Calculated properties

crystal	symmetry	theory	energy of formation [eV/atom]	expt.
Cu₂ZnSnSe₄	I-42m, tetragonal	HSEsol	-0.5	Cu2ZnSnSe4 (I-4): formation enthalpy = -391.91 kJ/mol (298 K, calorimetry from elements)
triclinic CuWO₄	-	GGA-PBEsol	-1.6	formation enthalpy = -1105 kJ/mol, or -1.9088 eV/atom (298 K)